First-principles data

SiO2 on Si(001) under 1.5% biaxial tension, Si atom (bonded to 1 H at 1.47 Å and 3 O at 1.62 to 1.64 Å; 3.6 Å into the amorphous SiO2 from the interface) in a stack | PBEsol ΔSCF on HSE06 geometries (remark: atoms' shifts narrowly missed their lab check; one small model of the interface; the frozen core made Si's shifts 12% too large in test molecules; includes this model's interface dipole) | core-level Si 2p binding-energy shift (relative to the mean line inside the Si) 3.44 eV | initial-state part of the Si 2p shift (relative to the mean line inside the Si) 1.14 eV | final-state (screening) part of the Si 2p shift (relative to the mean line inside the Si) 2.30 eV